Calculated properties

At the r2SCAN level, triclinic titanium iridium nitride Ti6IrN (space group P-1) shows an optical absorption per unit volume of a small spherical particle in water between 400 and 700 nm of 12 μm²/μm³ and an optical absorption per unit volume of a small spherical particle in water between 700 and 1350 nm of 3.9 μm²/μm³.
According to r2SCAN+rVV10, cubic strontium phosphide Sr4P3 (space group I-43d) has an optical absorption per unit volume of a small spherical particle in water between 400 and 700 nm of 3.0 μm²/μm³ and an optical absorption per unit volume of a small spherical particle in water between 700 and 1350 nm of 14 μm²/μm³.
At the r2SCAN level, La4AuIn3 (space group P4/mmm) shows an optical absorption per unit volume of a small spherical particle in water between 400 and 700 nm of 20 μm²/μm³ and an optical absorption per unit volume of a small spherical particle in water between 700 and 1350 nm of 5.3 μm²/μm³.
At the r2SCAN level, orthorhombic Ba-Pd-Sn compound Ba2Pd4Sn3 (space group Cmce) shows an optical absorption per unit volume of a small spherical particle in water between 400 and 700 nm of 24 μm²/μm³ and an optical absorption per unit volume of a small spherical particle in water between 700 and 1350 nm of 7.2 μm²/μm³.
At the r2SCAN level, tetragonal lanthanum rhodium aluminum germanide LaRhAl4Ge2 (space group P4/mmm) shows an optical absorption per unit volume of a small spherical particle in water between 400 and 700 nm of 13 μm²/μm³ and an optical absorption per unit volume of a small spherical particle in water between 700 and 1350 nm of 4.4 μm²/μm³.
At the r2SCAN level, hexagonal yttrium gallium nitride Y3GaN2 (space group P63/mmc) shows an optical absorption per unit volume of a small spherical particle in water between 400 and 700 nm of 27 μm²/μm³ and an optical absorption per unit volume of a small spherical particle in water between 700 and 1350 nm of 7.9 μm²/μm³.
At the r2SCAN level, monoclinic Y-Pt-Ga compound Y2PtGa2 (space group C2/m) shows an optical absorption per unit volume of a small spherical particle in water between 400 and 700 nm of 21 μm²/μm³ and an optical absorption per unit volume of a small spherical particle in water between 700 and 1350 nm of 6.0 μm²/μm³.
At the r2SCAN level, orthorhombic La-Mg-Ru-Ag compound La2Mg4RuAg (space group Amm2) shows an optical absorption per unit volume of a small spherical particle in water between 400 and 700 nm of 22 μm²/μm³ and an optical absorption per unit volume of a small spherical particle in water between 700 and 1350 nm of 5.8 μm²/μm³.
At the r2SCAN level, tetragonal Rh-Ir compound Rh3Ir (space group P4/mmm) shows an optical absorption per unit volume of a small spherical particle in water between 400 and 700 nm of 6.3 μm²/μm³ and an optical absorption per unit volume of a small spherical particle in water between 700 and 1350 nm of 1.5 μm²/μm³.
At the r2SCAN level, Ba3Rh3Sn (space group Cmcm) shows an optical absorption per unit volume of a small spherical particle in water between 400 and 700 nm of 17 μm²/μm³ and an optical absorption per unit volume of a small spherical particle in water between 700 and 1350 nm of 5.8 μm²/μm³.
According to r2SCAN, monoclinic lanthanum gallium silicide La2Ga2Si (space group C2/m) has an optical absorption per unit volume of a small spherical particle in water between 400 and 700 nm of 16 μm²/μm³ and an optical absorption per unit volume of a small spherical particle in water between 700 and 1350 nm of 5.9 μm²/μm³.
At the r2SCAN level, orthorhombic Mg-In-Ga compound Mg3In2Ga (space group Cmmm) shows an optical absorption per unit volume of a small spherical particle in water between 400 and 700 nm of 6.6 μm²/μm³ and an optical absorption per unit volume of a small spherical particle in water between 700 and 1350 nm of 2.8 μm²/μm³.
According to r2SCAN+rVV10, AgSbTeSe (space group Cm) has an optical absorption per unit volume of a small spherical particle in water between 400 and 700 nm of 18 μm²/μm³ and an optical absorption per unit volume of a small spherical particle in water between 700 and 1350 nm of 3.0 μm²/μm³.
At the r2SCAN level, monoclinic lanthanum carbide LaC2 (space group C2/c) shows an optical absorption per unit volume of a small spherical particle in water between 400 and 700 nm of 50 μm²/μm³ and an optical absorption per unit volume of a small spherical particle in water between 700 and 1350 nm of 6.8 μm²/μm³.
According to r2SCAN, Cu2AsSe4 (space group P-42m) has an optical absorption per unit volume of a small spherical particle in water between 400 and 700 nm of 14 μm²/μm³ and an optical absorption per unit volume of a small spherical particle in water between 700 and 1350 nm of 13 μm²/μm³.
According to r2SCAN, La3Rh4Ga4 (space group C2/m) has an optical absorption per unit volume of a small spherical particle in water between 400 and 700 nm of 17 μm²/μm³ and an optical absorption per unit volume of a small spherical particle in water between 700 and 1350 nm of 5.4 μm²/μm³.